Simulation summary

At the TASK level, interstitial H near the interface of amorphous HfO2 on amorphous Al2O3 (4.6 Å into the amorphous Al2O3 from interface 2, bonded to 1 O at charge +1, bonded to 2 Al at charge -1) (remark: one site in one model; the same calculation in HSE06 missed its lab check) shows a +1/-1 CTL referenced to the VBM of amorphous HfO2 of 3.23 eV.
According to HISS, interstitial-type H defect near the boundary of non-crystalline HfO2 on non-crystalline SiO2 (within amorphous SiO2, 4.0 Å off interface 2, attached to 1 O in charge state q = +1, to 1 Si in charge state q = -1) (remark: one site in one model; includes a wider rearrangement of the stack; its depth differs with its charge; the same calculation in HSE06 missed its lab check) has a +1/-1 CTL referenced to the VBM of amorphous HfO2 of 4.50 eV.